[hybrid DFT (HSE06)] ramsdellite-type titania, biaxially strained by -1% in the (100) plane: calculated minimum direct band gap = 4.307 eV, ΔE vs. the undeformed cell = 1.800 meV atom⁻¹, average in-plane normal stress (+ tensile, − compressive) = -2.559 GPa [observed: unstrained TiO2 (anatase, I41/amd): smallest direct gap = 3.5 eV]
[HSE06+D3(BJ)] C6H4ClN3 (P-1): calculated minimum direct band gap = 3.661 eV
[HSE12s] Ga4Sb2SeSn (I-42m): calculated minimum direct band gap = 0.671 eV, hole conductivity effective mass (directional harmonic mean) = 0.109 m₀
[DSH] C20H18 (C2): calculated minimum direct band gap = 5.644 eV
[hybrid DFT (HSE06)] CdPb3Te4 (Amm2): calculated minimum direct band gap = 1.183 eV, hole conductivity effective mass (directional harmonic mean) = 0.164 m₀
[DFT (LDA)] P2-NaCoO2 (P63/mmc), +4.5% shear strain between [1-100] and [0001]: calculated minimum direct band gap = 0.781 eV
[hybrid DFT (HSE06)] Cd5S2Te4Zn (P3m1): calculated minimum direct band gap = 1.040 eV
[PBE0] Se8Si3Sn (C2): calculated minimum direct band gap = 3.400 eV